{"formula": "orthorhombic ThSeF₂", "sg": "Pmmn", "xc": "DFT-PBEsol", "lowest q = 0 optical phonon frequency ν_opt (minus sign if imaginary) [cm^-1]": 73.56, "average high-frequency dielectric constant": 6.164, "n_∞ (orientational average)": 2.483}
{"formula": "monoclinic CdSn₂Pb₃Te₆", "sg": "C2/m", "case": "pressurized to 1 GPa", "xc": "MACE-MPA-0 (machine-learned potential)", "atomic volume [Å³/atom]": 32.6}
{"formula": "tetragonal Co₂B (dicobalt boride)", "sg": "I4/mcm", "case": "uniaxial [110] strain of +1%", "xc": "DFT-PBEsol", "unit-cell edge length a [Å]": 4.918, "length of lattice vector c [Å]": 4.169, "theoretical density [g/cm³]": 8.479, "mean NN distance [Å]": 2.101, "shortest bond length from Co to its first coordination sphere [Å]": 2.102, "d_max from Co to its first coordination shell [Å]": 2.650, "measured": "unstrained Co2B (C16 (CuAl2 type), I4/mcm): a = 5.012, c = 4.22 Å; unstrained Co2B (I4/mcm): density 8100 kg/m³"}
{"formula": "HfZrSn2As2", "sg": "Ima2", "xc": "SevenNet-l3i5 (machine-learned potential)", "formation enthalpy [eV/atom]": -0.61}